{"compound": "(101) tetragonal SeZn surface", "space_group": "P4_2/mnm", "system": "10.4 Å film", "method": "DFT (r2SCAN)", "E_vac − E_CBM [eV]": 3.60, "experiment": "SeZn (F-43m): electron affinity = 4.09 eV (300 K)"}